Calculated properties

GeO3Zr [#38] by DFT (PBEsol) => density 5.030 g/cm³, mean distance to the nearest neighbour 1.944 Å, lattice constant a 3.983 Å, lattice constant b 5.788 Å, lattice constant c 6.066 Å, mean distance from the Ge site to its 5 nearest neighbours 2.337 Å